When the fcc Cu(001) / Al-terminated L12 Al3Sc(001) junction (lower crystal first, 13:5 ratio of surface cells, max. strain 0.1%, 15° between close-packed directions of adjacent crystals) is calculated with DFT-PBEsol (remark: the same calculation in r2SCAN missed its lab check; an idealized interface), the adhesion work of Al3Sc atop Cu is 2.91 J m⁻².
We ran r²SCAN+rVV10 on the etch reaction ZrF4(s) + 2 CO(g) → ZrF4(CO)2(g) of bulk ZrF4 (C2/c) and found that its overall ΔE per removed atom is 1.97 eV.
We ran DFT-r2SCAN on silicon-site carbon (CSi) in α-quartz SiO2 (net magnetization 1 μB (q = +1), 0 μB (q = 0)) (remark: such energies were too low in their lab check) and found that its vertical photoluminescence energy for electron capture at charge +1 is 3.85 eV and its vertical photoionization energy for hole emission from charge state +1 is 2.75 eV.
When AlCl4(ads) → AlCl3(ads) + Cl(ads) on NiAl(110) with mixed Al/Ni termination is calculated with RPBE//rev-vdW-DF2, the activation barrier relative to the adsorbed reactant is 1.00 eV.
When an O atom (bonded to 3 In and 1 Zn; to 3 In without the defect; 3.73 Å from the defect) at an O vacancy holding one H (charge -1; as H on metal; the missing O was bonded to 3 In and 1 Zn; nearest metals In at 1.7 Å, Zn at 2.1 Å, In at 2.5 Å, In at 2.6 Å and In at 3.4 Å) in amorphous InGaZnO_x (In/Ga/Zn molar ratio 5/1/3) is calculated with LAK on r²SCAN geometries (remark: such values missed their lab check; a learned potential made the glass; it may ionize in a larger cell; metals trap two of the electrons, and in HSE06 such forms are almost never as stable as charge +1), the ¹⁷O NMR quadrupolar coupling parameter C_Q is 2.13 MHz.
We ran HSE06 on r²SCAN geometries on an O atom (bonded to 2 In and 1 Ga at 1.94 to 2.13 Å) in amorphous In-Ga oxide (In:Ga = 1:2) (defect-free, quenched sample 1) (remark: such values missed their lab check; a learned potential made the glass) and found that its ¹⁷O NMR quadrupolar coupling parameter C_Q is 5.41 MHz.
We ran DFT-HSE06 on an interstitial boron atom (B_i) in magnesium oxide (MgO) (Fm-3m) (μi = μi(pure element) for every species) (remark: a lower state may be missing; not checked against measurements) and found that its formation energy with the Fermi level at midgap is 3.98 eV, its preferred defect charge q with the electron chemical potential at mid-gap is 3 e, its formation energy in the +3 charge state with the Fermi level at the valence band maximum is -5.83 eV, its formation energy in the 0 charge state with the Fermi level at the valence band maximum is 8.00 eV and its formation energy in the -1 charge state with the Fermi level at the valence band maximum is 13.25 eV.
When *CH2CHCH2 → *CH2CHCH + *H over Rh(111) is calculated with harmonic transition-state theory on RPBE//rev-vdW-DF2, the log10(kf/s⁻¹) at 200 °C is 6.7, the log10(kf/s⁻¹) at 300 °C is 7.7, the log10(kf/s⁻¹) at 400 °C is 8.4 and the log10 of the site-normalized backward rate constant in s⁻¹ at unit coverages, 300 °C is 8.6.